barium orthostannate in I4/mmm, no. 139, lattice fixed to that of Ba2PbO4 by DFT (PBE) => average distance from each atom to its closest neighbor 2.294 Å, average Sn-site bond length (6 nearest neighbors) 2.157 Å
ZnMg3Si2O8 in R-3m, no. 166, +2.4% biaxial strain parallel to (0001), zero out-of-plane strain by DFT (PBE) => average distance from each atom to its closest neighbor 1.817 Å, smallest first-neighbour distance of silicon 1.691 Å, longest center-to-vertex distance in the Si coordination polyhedron 1.698 Å
Zr2SrBaO6 in Amm2, no. 38, +1.5% [010] uniaxial strain, lateral dimensions fixed by DFT (PBEsol) => average distance from each atom to its closest neighbor 2.214 Å, smallest first-neighbour distance of strontium 2.680 Å, longest center-to-vertex distance in the Sr coordination polyhedron 3.218 Å
rock-salt NaCl in Fm-3m, on the lattice of AgCl by DFT (r2SCAN) => average distance from each atom to its closest neighbor 2.771 Å, average Na-site bond length (6 nearest neighbors) 2.771 Å
In5CuO8 in F-43m, no. 216, +1.5% [001] uniaxial strain, lateral dimensions fixed by DFT (r2SCAN) => average distance from each atom to its closest neighbor 2.138 Å, smallest first-neighbour distance of copper 2.118 Å, longest center-to-vertex distance in the Cu coordination polyhedron 2.118 Å
ScMgSe2I in I-4m2, no. 119, applied [001]–[100] shear of +0.75% by DFT (PBEsol) => average distance from each atom to its closest neighbor 2.649 Å, smallest first-neighbour distance of iodine 3.010 Å, longest center-to-vertex distance in the I coordination polyhedron 3.016 Å
BaSrTi2O6 in P4/mmm, -3% biaxial strain in the (110) plane, other dimensions held by DFT (PBE) => average distance from each atom to its closest neighbor 2.097 Å, smallest first-neighbour distance of oxygen 1.898 Å, longest center-to-vertex distance in the O coordination polyhedron 1.968 Å
Pb3CdSeTe3 in P4/mmm, no. 123, lattice fixed to that of CdHg3SeTe3 by DFT (PBEsol) => average distance from each atom to its closest neighbor 2.959 Å, average Pb-site bond length (6 nearest neighbors) 2.966 Å
CoMnSrAs2 in I-4m2, no. 119, +1.6% biaxial strain parallel to (001), zero out-of-plane strain by DFT (PBEsol) (remark: doubtful) => average distance from each atom to its closest neighbor 2.526 Å, smallest first-neighbour distance of arsenic 2.339 Å, longest center-to-vertex distance in the As coordination polyhedron 2.339 Å
Y2Sc3N5 in R-3m, -4.5% biaxial strain in the (0001) plane, other dimensions held by DFT (PBE) => average distance from each atom to its closest neighbor 2.260 Å, smallest first-neighbour distance of nitrogen 2.229 Å, longest center-to-vertex distance in the N coordination polyhedron 2.332 Å
Re2WS3Se3, two-dimensional crystal, isotropic in-plane strain of -1% by DFT (PBEsol) => average distance from each atom to its closest neighbor 2.414 Å, separation of the outermost nuclei along the surface normal 3.475 Å, smallest first-neighbour distance of tungsten 2.415 Å, longest center-to-vertex distance in the W coordination polyhedron 2.547 Å
MgSnSTe in R3m, no. 160, -1.5% biaxial strain parallel to (0001), zero out-of-plane strain by r2SCAN+rVV10 => average distance from each atom to its closest neighbor 2.791 Å, smallest first-neighbour distance of tellurium 3.015 Å, longest center-to-vertex distance in the Te coordination polyhedron 3.078 Å
ReTiSi in P-62m, no. 189, +3% [0001] uniaxial strain, lateral dimensions fixed by DFT (PBE) => average distance from each atom to its closest neighbor 2.538 Å, smallest first-neighbour distance of titanium 2.660 Å, longest center-to-vertex distance in the Ti coordination polyhedron 2.941 Å
TlGaSeTe in C2, +1.12% shear strain between [100] and [010] by DFT (PBE) => average distance from each atom to its closest neighbor 2.735 Å, smallest first-neighbour distance of selenium 2.479 Å, longest center-to-vertex distance in the Se coordination polyhedron 2.905 Å
PtRuO4 in Cmmm, no. 65, +1.5% [010] uniaxial strain, lateral dimensions fixed by DFT (PBEsol) => average distance from each atom to its closest neighbor 1.961 Å, smallest first-neighbour distance of platinum 2.007 Å, longest center-to-vertex distance in the Pt coordination polyhedron 2.012 Å
lead sulfide, two-dimensional crystal by DFT (PBEsol) => average distance from each atom to its closest neighbor 2.657 Å, separation of the outermost nuclei along the surface normal 2.813 Å, lattice parameter along the a axis 4.161 Å, average Pb-site bond length (3 nearest neighbors) 2.850 Å